First-principles data

crystal & space group & method & electronic density of states near the Fermi level (within about 0.4 eV) [states/eV per atom] \\
\hline
Sc$_6$As$_2$PSe$_3$ & C2/m & r2SCAN+D3(BJ) & 0.391 \\
Ti$_6$ZrMoC$_4$ & R3m & HSE03+SOC & 0.532 \\